Computed values

When the close-packed steps (A and B in turn) on the (0001) surface of Ti (space group P63/mmc) (unreconstructed, one layer high, from the vicinal (01-14) surface with terraces 5.0 Å wide, mean of two alternating steps) is calculated with PBEsol (remark: the same calculation in r2SCAN+rVV10 missed its lab check), the step energy per repeat unit along the edge is 273 meV and the ledge energy per unit length is 94.0 meV/Å.
When the step running along the [011] direction on the (100) facet of cubic titanium nitride (space group Fm-3m) (unreconstructed single-layer step, vicinal (7 -1 1) surface, terrace width 10.4 Å, second most stable edge termination in PBEsol at mid-range chemical potentials, lowest-coordinated atom Ti (CN 3), deficit of 0.5 N atoms per period relative to bulk and terraces) is calculated with r2SCAN+rVV10 on rescaled PBEsol geometries (remark: this method missed its lab check; a single point with large forces left, so relaxing it would change the energy; run without spin, though a magnetic state lies lower), the E_step per period (μ halfway between the pure-element limits) is 1470 meV, the step energy per unit length at chemical potentials midway between the pure-element limits is 490.8 meV/Å, the formation energy per step period at the chemical potential of elemental titanium is 447 meV and the formation energy per step period at the chemical potential of elemental nitrogen is 2492 meV.
When the open [11-2] step on the (111) surface of nickel disilicide (fluorite structure, unreconstructed, terrace ending in a whole Si-Ni-Si layer, one layer high, from the vicinal (021) surface with terraces 3.8 Å wide, third lowest-energy edge termination in PBEsol at midway chemical potentials, whose least coordinated atom is Si with 4 neighbours, stoichiometric) is calculated with r2SCAN+rVV10 on rescaled PBEsol geometries (remark: this method missed its lab check), the step energy per repeat unit along the edge is 1571 meV and the ledge energy per unit length is 238.6 meV/Å.
When the densely packed steps that alternate between A and B on the (0001) facet of hexagonal ruthenium (space group P63/mmc) (average of the two alternating single-layer steps on the unreconstructed stepped (01-14) surface with 4.7 Å wide terraces) is calculated with LDA on rescaled PBEsol geometries (remark: the same calculation in r2SCAN+rVV10 missed its lab check), the step energy per repeat unit along the edge is 664 meV and the ledge energy per unit length is 248.2 meV/Å.
We ran r2SCAN+rVV10 on rescaled PBEsol geometries on the step (edge ∥ [010]) on the (100) surface (Al termination) of cubic ruthenium aluminide (space group Pm-3m) (single-height step on vicinal (401) with 11.9 Å wide terraces, no reconstruction, PBEsol lowest-energy edge at midpoint chemical potentials, minimum coordination number 6 at Al, 0.5 extra Al atoms per repeat unit with respect to the bulk and terraces) (remark: this method missed its lab check) and found that its E_step per period (μ halfway between the pure-element limits) is 1045 meV, its step energy per unit length at chemical potentials midway between the pure-element limits is 350.5 meV/Å, its formation energy per step period at the chemical potential of elemental ruthenium is 1395 meV and its formation energy per step period at the chemical potential of elemental aluminum is 694 meV.
When the step running along the [010] direction on the (100) facet of cubic copper (space group Fm-3m) (no reconstruction, monolayer-high, from the (401) vicinal surface with 7.1 Å wide terraces) is calculated with RPBE on rescaled PBEsol geometries (remark: the same calculation in r2SCAN+rVV10 missed its lab check), the step energy per repeat unit along the edge is 234 meV and the ledge energy per unit length is 63.7 meV/Å.
We ran RPBE on rescaled PBEsol geometries on the step running along the [010] direction on the (100) facet of cubic aluminum (space group Fm-3m) (no reconstruction, monolayer-high, from the (301) vicinal surface with 6.0 Å wide terraces) (remark: the same calculation in r2SCAN+rVV10 missed its lab check) and found that its step energy per repeat unit along the edge is 187 meV and its ledge energy per unit length is 46.0 meV/Å.
When the step along [1-11] on the (110) surface of NiAl (space group Pm-3m) (unreconstructed, one layer high, from the vicinal (4 3 -1) surface with terraces 8.2 Å wide) is calculated with RPBE on rescaled PBEsol geometries (remark: the same calculation in r2SCAN+rVV10 missed its lab check), the step energy per repeat unit along the edge is 589 meV and the ledge energy per unit length is 116.6 meV/Å.
When the step running along the [001] direction on the (110) facet of cubic silver (space group Fm-3m) (no reconstruction, monolayer-high, from the (650) vicinal surface with 15.8 Å wide terraces) is calculated with LDA on rescaled PBEsol geometries (remark: the same calculation in r2SCAN+rVV10 missed its lab check; not converged with the slab's thickness or the k-mesh), the step energy per repeat unit along the edge is 125 meV and the ledge energy per unit length is 31.2 meV/Å.
We ran PBEsol on the step running along the [1-10] direction on the (110) facet of molybdenum disilicide (C11b structure, unreconstructed, one layer high, from the vicinal (1 1 -1) surface with terraces 7.8 Å wide, third lowest-energy edge termination in PBEsol at midway chemical potentials, whose least coordinated atom is Mo with 5 neighbours, with 1 fewer Si atom per period than the crystal and its terraces would have) (remark: the same calculation in r2SCAN+rVV10 missed its lab check) and found that its E_step per period (μ halfway between the pure-element limits) is 1522 meV, its step energy per unit length at chemical potentials midway between the pure-element limits is 337.2 meV/Å, its formation energy per step period at the chemical potential of elemental molybdenum is 1069 meV and its formation energy per step period at the chemical potential of elemental silicon is 1974 meV.
When the step running along the [011] direction on the (100) facet of cubic iridium (space group Fm-3m) (no reconstruction, monolayer-high, from the (11 -1 1) vicinal surface with 14.9 Å wide terraces) is calculated with RPBE on rescaled PBEsol geometries (remark: the same calculation in r2SCAN+rVV10 missed its lab check; not converged with the slab's thickness or the k-mesh), the step energy per repeat unit along the edge is 142 meV and the ledge energy per unit length is 51.8 meV/Å.
When the step running along the [1-11] direction on the (110) facet of cubic tungsten (space group Im-3m) (no reconstruction, monolayer-high, from the (5 4 -1) vicinal surface with 11.6 Å wide terraces) is calculated with LDA on rescaled PBEsol geometries (remark: the same calculation in r2SCAN+rVV10 missed its lab check), the step energy per repeat unit along the edge is 550 meV and the ledge energy per unit length is 202.1 meV/Å.